DFT results

MeOH adsorbed on amorphous InGaZnO4 with 6.9 OH per nm² (coverage 0.86 per nm², reacted: split into CH3O (on Ga) and H (on O), 1 O-H bond opened) was studied in HSE06-D3//r²SCAN+rVV10 (remark: not checked against measurements; one small patch, and a learned potential made the glass; the surface is metastable, as it has a lower form; other products may be lower), where its reactive adsorption energy from the gas (negative if exothermic) equals -1.13 eV.

the gas-phase reaction GeCl → Ge + Cl was studied in PBE0-D3(BJ), where its Ge-Cl distance to the leaving ligand in the reactant equals 2.172 Å, its total Wiberg-Mayer bond order to the leaving ligand equals 1.15, its relaxed force constant of the bond that breaks equals 225 N/m, its Bader charge on the leaving ligand in the reactant equals -0.58 e and its electronic dissociation energy to unrelaxed fragments equals 400 kJ/mol.